Calculated properties

SnZr2 [I4/mcm, #140], neutral vacancy on the tin sublattice, 24-atom cell, Zr-rich / r2SCAN+SOC / defect formation energy 1.41 eV
C2GaTi4 [Cmcm, #63], neutral gallium on the carbon site, 42-atom cell, from the pure elements / PBEsol / defect formation energy 3.69 eV
CuNb2Zn3 [P63/mmc, #194], neutral vacancy on the niobium sublattice, 36-atom cell, from the pure elements / PET-OMat-S (machine-learned potential) / defect formation energy 2.37 eV
AsGa6N2P3 [P3m1, #156], neutral vacancy on the phosphorus sublattice (site 1 of 3), 36-atom cell, from the pure elements / PBEsol+D3(BJ) (remark: doubtful: it includes the strain energy of another functional's geometry) / defect formation energy 3.01 eV